Simulation summary

r²SCAN+rVV10//rev-vdW-DF2 predicts that CCHC(ads) on O-precovered Rh(111) with an O areal density of 13.9 × 10^14 cm⁻² (A = 1.01 nm²) (remark: the same calculation in rev-vdW-DF2 missed its lab check on clean surfaces; the surface itself rearranges; the layer rearranges into a higher form than its reference, and a lower one may exist; an adsorbed state may be short-lived; the slab's lower magnetic state isn't used) has a formation energy referenced to gas-phase CH4 and H2 of 7.61 eV and a coverage-induced change in adsorption energy from the clean surface (positive if weaker) of 3.47 eV. DFT-LDA gives an anatase-type TiO2–HfO2 superlattice with (001) stacking (2 and 2 cation planes in turn, stress-free, space group P21/m, the ideal anatase cell's axes a ≤ b, single domain at 0 K and fixed strain) (remark: the same calculation in r2SCAN+rVV10 missed its lab check) an out-of-plane εr between E = ±1 MV/cm of 16.5, an induced polarization perpendicular to the layers at E = 1 MV/cm of 1.37 μC cm⁻² and a stored energy density at an out-of-plane field of 1 MV/cm of 0.69 J/cm³.